First-principles data

1. cuprostibite (Cu₂Sb), uniaxial ε_[110] = -1.5%, ε⊥ = 0: AM05 near-Fermi-level density of states (DOS, window half-width ≈ 0.2 eV) 0.278 states/eV per atom, energy relative to the unstrained structure 1.914 meV atom⁻¹, uniaxial normal stress (compression negative) -2.396 GPa
2. trigonal BaSi2 (P-3m1), -4.5% biaxial strain in the (0001) plane: GGA-PBE near-Fermi-level density of states (DOS, window half-width ≈ 0.2 eV) 0.282 states/eV per atom, mean carrier speed at the Fermi energy 5.552 10⁵ m/s, energy relative to the unstrained structure 45.60 meV atom⁻¹, avg. in-plane stress (+ = tension) -6.741 GPa